First-principles data

[r²SCAN] CdZnZr4O in P-1: N(E) within ~0.4 eV of E_F = 0.733 states/eV per atom
[r²SCAN] W6Si3C2N in P2: N(E) within ~0.4 eV of E_F = 0.442 states/eV per atom
[MS2] GeSi8C3 in P3m1: N(E) within ~0.4 eV of E_F = 0.147 states/eV per atom
[r²SCAN-L] SrY2S3 in P-3m1, P3m1 order with 17% unlike pairs (remark: doubtful: a label or description may not fit the structure that was computed): N(E) within ~0.4 eV of E_F = 0.345 states/eV per atom
[PBEsol] Be2Hg5Te7 in R-3m (remark: doubtful): N(E) within ~0.4 eV of E_F = 0.472 states/eV per atom
[PBEsol] CrAu2 in I4/mmm: N(E) within ~0.4 eV of E_F = 0.693 states/eV per atom, largest single-site spin moment (m_max) = 3.423 Bohr magnetons
[PBEsol] Ru4AgPt3Al8 in I4/mmm: N(E) within ~0.4 eV of E_F = 0.308 states/eV per atom
[PBEsol] Mn3IrRhSe8 in Cm (remark: not the ground state): N(E) within ~0.4 eV of E_F = 0.459 states/eV per atom, spin polarization near the Fermi level = -8.41 %, largest single-site spin moment (m_max) = 4.158 Bohr magnetons
[WC] Ni3Ag5 in Cmmm, no spin (remark: doubtful): N(E) within ~0.4 eV of E_F = 1.313 states/eV per atom
[HSE12s] Al5CoRu5Nb in I-4m2, P = 6 GPa: N(E) within ~0.4 eV of E_F = 0.311 states/eV per atom
[rev-vdW-DF2] Zn4Sn4Te3Se5 in Cm: N(E) within ~0.4 eV of E_F = 0.129 states/eV per atom
[PBEsol] Ni2PdCu3Fe6 in P4/mmm: N(E) within ~0.4 eV of E_F = 0.816 states/eV per atom, spin polarization near the Fermi level = -48.59 %, largest single-site spin moment (m_max) = 2.713 Bohr magnetons
[SCAN+rVV10] Nb10Pb7 in P-31m: N(E) within ~0.4 eV of E_F = 0.591 states/eV per atom
[rVV10] TaHfSe4 in P-3m1: N(E) within ~0.4 eV of E_F = 0.372 states/eV per atom, G_VRH = 24.97 GPa, Young's modulus (Voigt–Reuss–Hill average) = 61.72 GPa, elastic stiffness constant C11 = 114.6 GPa, elastic stiffness constant C12 = 26.25 GPa, elastic stiffness constant C13 = 13.51 GPa
[PBEsol] Fe3RuTi4 in I4/mmm, P = 6 GPa (remark: doubtful: the average over energy may be far from the value at the Fermi level itself, and can even change the other way): N(E) within ~0.4 eV of E_F = 0.449 states/eV per atom
[HSE06] Co4RhVS8 in R3m: N(E) within ~0.4 eV of E_F = 0.357 states/eV per atom
[vdW-DF2] VSb3S8 in R-3m: N(E) within ~0.4 eV of E_F = 0.433 states/eV per atom, spin polarization near the Fermi level = 5.51 %, largest single-site spin moment (m_max) = 0.597 Bohr magnetons
[PBEsol] Si5S6 in C2/m, [100] axis strained uniaxially by +0.8%: N(E) within ~0.4 eV of E_F = 0.287 states/eV per atom, strain energy = 0.334 meV/atom, uniaxial tensile stress (negative in compression) = 0.811 GPa
[PBEsol] Sn4CuAuPd2 in P312: N(E) within ~0.4 eV of E_F = 0.377 states/eV per atom, max. Γ phonon freq. (computed cell) = 218.2 cm^-1, energy relative to the ordered P-3m1 structure = 11.01 meV/atom
[r²SCAN] Al5Co2 in P6_3/mmc, (11-20)-plane biaxial strain: +0.8%: N(E) within ~0.4 eV of E_F = 0.257 states/eV per atom, strain energy = 1.497 meV/atom, average in-plane normal stress (+ tensile, − compressive) = 2.228 GPa
[r²SCAN] InPt2Zr in P4_2/mmc: N(E) within ~0.4 eV of E_F = 0.578 states/eV per atom
[PBEsol] Sn3Bi2Se3Te3 in C2/m, +1% biaxial strain in the (010) plane: N(E) within ~0.4 eV of E_F = 0.310 states/eV per atom, strain energy = 1.936 meV/atom, average in-plane normal stress (+ tensile, − compressive) = 1.062 GPa
[LDA] orthorhombic Ni4B3: N(E) within ~0.4 eV of E_F = 0.346 states/eV per atom
[r²SCAN] Ir21B6Sn2 in Fm-3m, P = 20 GPa: N(E) within ~0.4 eV of E_F = 0.582 states/eV per atom